A (10-11)-oriented surface of copper antimonide (Cu2Sb3) (R-3c, No. 167) (11.2 Å thick layer) was studied in HSE06, where its calculated VBM–CBM gap equals 0.00 eV.
Within HSE12, Sc2Zr3Co2 (P-1) is found to have a calculated VBM–CBM gap of 0.00 eV.
A two-dimensional (2D) nanosheet of hafnium bismuth telluride (HfBiTe) (R-3m, No. 166) (4L) was studied in r2SCAN, where its calculated VBM–CBM gap equals 0.00 eV.
The (10-10) surface of Zr2V3Ru (P63/mmc) (4.5 Å film) was studied in PBEsol, where its calculated VBM–CBM gap equals 0.00 eV.
The (010) surface of La3Mn2N5 (Immm) (7.5 Å film) was studied in HSE12s (remark: not the ground state), where its calculated VBM–CBM gap equals 0.00 eV.
A (110)-oriented surface of Rb-Na-Bi compound RbNa2Bi (Fm-3m, No. 225) (14.1 Å thick layer) was studied in LDA, where its calculated VBM–CBM gap equals 0.00 eV.
the La-In-Sn compound La3InSn3 (C2/m, No. 12) was studied in PBEsol, where its calculated VBM–CBM gap equals 0.00 eV.
A film, in (100) orientation, of rubidium calcium antimonide (RbCaSb) (thickness: approx. 11 Å) was studied in r2SCAN, where its calculated VBM–CBM gap equals 1.42 eV.
Within PBEsol, MgTi2CuZn2CdSi2 (Amm2) is found to have a calculated VBM–CBM gap of 0.00 eV.
The (010) surface of BaZnIn (C2/m) (5.0 Å film) was studied in r2SCAN, where its calculated VBM–CBM gap equals 0.00 eV.
Within HSE06, a (100)-oriented surface of strontium bismuth sulfide (Sr3BiS4) (I4/mmm, No. 139) (12.0 Å thick layer) is found to have a calculated VBM–CBM gap of 0.00 eV.
A (001)-oriented surface of cesium zinc bromide (CsZnBr3) (C2/m, No. 12) (17.4 Å thick layer) was studied in HSEsol, where its calculated VBM–CBM gap equals 5.07 eV.